DFT results

| compound | space group | theory | remark | result |
|---|---|---|---|---|
| Y3Sc | P-6m2 | r²SCAN | - | mean imaginary part of the interband dielectric function from 800 to 2500 nm 26 |
| AuGa4Te7 | Pmn2_1 | r2SCAN+rVV10 | - | tellurium 5s band centre (filled states only, Fermi level at zero) -11.11 eV; per-atom electron population of the occupied Te(5p) states 4.2; tellurium 5p band centre (filled states only, Fermi level at zero) -2.66 eV |
| ZrCo2RuB | P4/mmm | r²SCAN | - | interband contribution to ε_2 at 3 eV 23; interband contribution to ε_2 at 5 eV 12 |
| SrS2 (strontium disulfide) | C2/c | r2SCAN+rVV10 | - | S quadrupolar coupling constant C_Q (absolute value) 45.1 MHz; frequency of the uppermost S NQR line 22.6 MHz |
| Sc6Sb5As | C2/m | r²SCAN | - | CIELAB lightness 72; CIELAB red-green coordinate a* 2; color parameter b* -1; metric chroma C*_ab 2 |
| Ti4Zn2O | Fd-3m | r²SCAN | metallic, and in good metals electrons carry most of the heat | bulk/shear modulus ratio 2.09; longitudinal wave velocity 6.51 km/s; speed of sound (transverse waves) 3.52 km/s; average elastic wave velocity v_m 3.93 km/s; θ_Debye 488 K; minimum lattice thermal conductivity 1.3 W/(m K) |
| Ca2Ni4ZnSb3 | P-4m2 | r²SCAN | - | Fermi-level density of states g(E_F) in the presence of SOC 0.50 per eV per atom |
| CePaN2Te | I4mm | r²SCAN | - | per-atom electron population of the occupied Te(5p) states 4.5; Te 5p-band center vs. VBM (occupied states) -3.14 eV |
| Rb2HAsO4·2H2O | P21/c | r²SCAN | - | density ρ 3.14 g cm⁻³ |
| K2IrCl4F2 | I4/mmm | r²SCAN | - | conduction-band effective mass along c 29 mₑ |
| AcCd | Pm-3m | r²SCAN | - | density of states at the Fermi energy 1.06 per eV per atom |
| VPt9Ga2 | P4/mmm | r²SCAN | - | Fermi-level density of states g(E_F) in the presence of SOC 0.61 per eV per atom |